DFT results

At the HSE06 on r2SCAN geometries level, an O atom (bonded to 1 In, 1 Ga and 1 Zn; to 2 In, 1 Ga and 1 Zn without the defect; 1.81 Å from the defect) at interstitial H (charge -1; as a hydroxyl; nearest metals Ga at 2.4 Å, In at 2.5 Å, Zn at 2.5 Å, In at 2.8 Å and In at 2.8 Å) in a-InGaZnO<sub>4</sub> obtained at a quenching rate of 270 K ps⁻¹ (remark: such values missed their lab check; a learned potential made the glass; metals trap two of the electrons, and in HSE06 such forms are almost never as stable as charge +1; includes a lasting rearrangement of the glass) shows a ¹⁷O NMR quadrupolar coupling parameter C_Q of 4.33 MHz. At the HSE06 on r2SCAN geometries level, a Zn atom (bonded to 4 O at 1.82 to 2.32 Å) in amorphous oxide with a metal composition of In:Ga:Zn = 2:1:2 (defect-free, quenched sample 2) (remark: such values missed their lab check; a learned potential made the glass) shows a ⁶⁷Zn quadrupole coupling constant (C_Q) of -41.2 MHz. At the transition-state theory on rev-vdW-DF2//r2SCAN+rVV10 level, dimethylbis(methylcyclopentadienyl)hafnium adsorbed on amorphous WO<sub>3</sub> with 4.1 × 10¹⁴ OH/cm² (model of W native oxide) (1.46 nm² cell, gas at 10 Pa) (remark: not checked against measurements; one patch of a glass that a learned potential made) shows a log10(equilibrium coverage) of the molecularly adsorbed species at 250 °C, as a fraction of sites and with reactions neglected of -6.4. According to transition-state theory on r2SCAN+rVV10, the reaction HfCp(NMe2)3 → C11H22HfN3* + H* (by C-H scission; HfCp(NMe2)3 = (cyclopentadienyl)tris(dimethylamido)hafnium) at a full inhibitor layer of trimethylamine (bound by NMe3 → C3H8N* + ½ H2; 3.4 per nm²), less one molecule per cell, on clean W(110) surface (1.48 nm² cell, gas at 10 Pa) (remark: not checked against measurements; assumes that the H is carried off; with estimated vibrations) has a common logarithm of the net per-site reaction rate in s⁻¹ at 150 °C, competition from other reactions ignored of -3.8, a common logarithm of the net per-site reaction rate in s⁻¹ at 250 °C, competition from other reactions ignored of -4.5 and a common logarithm of the net per-site reaction rate in s⁻¹ at 350 °C, competition from other reactions ignored of -4.9.